Computed values

r²SCAN ΔSCF on r²SCAN+rVV10 geometries predicts that a C atom (in C9H24NO3Si, which has no bond to the surface; bonded to 2 H and 2 C) of reacted (3-aminopropyl)triethoxysilane (turned into C9H24NO3Si (with H from the slab, with no bond to the surface)) on Ru(0001), with a full layer of H in fcc hollows (coverage 0.63 per nm²) (remark: not checked against measurements; other products may be lower; the hole is probably overscreened in this small cell) has a core-level C 1s binding-energy shift (relative to C bonded to 2 H and 2 C in gaseous APTES, after adding the adsorbate-free surface's work function) of 0.94 eV and a final-state (screening) part of the C 1s shift (relative to C bonded to 2 H and 2 C in gaseous APTES, after adding the adsorbate-free surface's work function) of -1.29 eV.